First-principles data

At the HSE06@PBE level, SbNbO4 (space group Pnna) shows a calculated bandgap of 3.93 eV. Measurements on SbNbO4 (Pna21) find a band gap of 3.1 eV (powder).
At the PET-MAD-S 1.6 (machine-learned potential) level, SiSbAsO$_7$ (space group P6$_3$) ((11$\bar{2}$0) biaxial strain, ε = +2.4%) shows a strain energy of 8.051 meV per atom and a mean biaxial stress (tension positive) of 3.929 GPa.
According to Stillinger-Weber (force field), Cd$_2$Hg$_2$ZnS$_5$ (space group Imm2) has a volume of 23.8 Å3/atom.
According to DFT (PBEsol), ordered Nb$_{0.5}$Ta$_{0.5}$C (space group P4/mmm) (remark: without LO-TO splitting) has a top zone-centre optical mode of 618 cm⁻¹.
At the revPBE level, Li$_4$CaCdSn$_2$ (space group R$\bar{3}$m) (using the Li$_4$CaCdGe$_2$ cell parameters) shows an average DOS within approximately ±0.2 eV of the Fermi level of 0.214 states/eV per atom.
According to DFT (PBE), InCu$_2$BiSb$_2$ (space group R3m) has a calculated bandgap of 0.00 eV.
At the r2SCAN meta-GGA level, CuAl$_3$ (space group C2/m) shows a volume of 14.7 Å3/atom.
At the r2SCAN meta-GGA level, HgZn3S4 (space group P3m1) (+1.12% shear strain between [1-100] and [11-20]) shows an electron band mass of 0.17 m₀.
According to PET-OMat-S (machine-learned potential), Ti$_2$Co$_3$Al$_3$ (space group P$\bar{4}$m2) ((001) biaxial strain, ε = +1.5%) has a volume of 13.5 Å3/atom.
At the DFT (PBE) level, LiRhAl$_2$ (space group Fm$\bar{3}$m) shows a lowest ω$_{opt}$(Γ) (< 0 if imaginary) of 202.3 cm⁻¹.
At the DFT (PBEsol) level, CsKHfF$_6$ (space group P3m1) ((0001) biaxial strain, ε = +2.4%) shows a volume of 18.3 Å3/atom.
According to PET-OMat-S+D3(BJ) (machine-learned potential), HfSSe (space group P3m1) has a bulk modulus B of 41 GPa.